Computed values

[MS2] BaSrRhH5 (space group Imm2), -1.2% uniaxial strain along [100]: energy relative to the unstrained cell = 0.473 meV/atom, uniaxial stress, positive in tension = -0.609 GPa
[GAM] alpha-copper indium selenide, +1.8% shear strain between [001] and [100]: energy relative to the unstrained cell = 0.770 meV/atom, shear stress = 0.499 GPa
[MACE-MPA-0 (machine-learned potential)] Cd3Mg2S3Se2 (space group Imm2), -1% uniaxial strain along [001]: energy relative to the unstrained cell = 0.188 meV/atom, uniaxial stress, positive in tension = -0.222 GPa
[PBEsol] Ag2SnS2Te (space group Cmc21), +1.5% uniaxial strain along [100]: energy relative to the unstrained cell = 0.749 meV/atom, uniaxial stress, positive in tension = 0.629 GPa
[r²SCAN] Ga4SiC4 (space group P63mc), -0.75% biaxial strain in the (0001) plane (remark: doubtful: two programs disagree under PBEsol): energy relative to the unstrained cell = 1.977 meV/atom
[PET-MAD-S 1.6 (machine-learned potential)] Pd3Se4 (space group C2/m), -1.5% uniaxial strain along [100]: energy relative to the unstrained cell = 0.922 meV/atom, uniaxial stress, positive in tension = -1.009 GPa
[MACE-MPA-0 (machine-learned potential)] Cr2LaSi2 (space group I4/mmm), -1.6% uniaxial strain along [110]: energy relative to the unstrained cell = 1.419 meV/atom, uniaxial stress, positive in tension = -1.588 GPa
[r²SCAN] TiPdAu (space group I4mm), -3% uniaxial strain along [110], other dimensions held (remark: doubtful): energy relative to the unstrained cell = 15.79 meV/atom
[MACE-MPA-0 (machine-learned potential)] Co4TiZr3Ge4 (space group Pm), +2.4% uniaxial strain along [100]: energy relative to the unstrained cell = 4.611 meV/atom, uniaxial stress, positive in tension = 3.978 GPa
[r²SCAN] Pd7Ta (space group I4/mmm), +3% biaxial strain in the (110) plane, other dimensions held (remark: doubtful): energy relative to the unstrained cell = 34.91 meV/atom
[vdW-DF3-opt1] ScBiO4 (space group Cmmm), +0.5% biaxial strain in the (010) plane: energy relative to the unstrained cell = 0.753 meV/atom, mean in-plane stress, positive in tension = 2.126 GPa
[PET-OMAD-S (machine-learned potential)] Ni4La2Sb2CN (space group C2/m), -1.5% uniaxial strain along [010]: energy relative to the unstrained cell = 1.630 meV/atom, uniaxial stress, positive in tension = -2.171 GPa
[PET-MAD-S 1.6 (machine-learned potential)] AlB5N6 (space group P3m1), -2.4% biaxial strain in the (10-10) plane: energy relative to the unstrained cell = 21.87 meV/atom, mean in-plane stress, positive in tension = -23.07 GPa
[PET-OMat-S (machine-learned potential)] ZrHf5C2P2 (space group Amm2), -1.5% biaxial strain in the (100) plane: energy relative to the unstrained cell = 7.075 meV/atom, mean in-plane stress, positive in tension = -4.773 GPa
[PET-OMAD-S (machine-learned potential)] D022 vanadium trialuminide (space group I4/mmm), +1.2% shear strain between [100] and [001]: energy relative to the unstrained cell = 0.546 meV/atom, shear stress = 1.050 GPa
[HSE06] AlZnTi (space group P6_3/mmc), +1% uniaxial strain along [1-100]: energy relative to the unstrained cell = 0.987 meV/atom, uniaxial stress, positive in tension = 2.041 GPa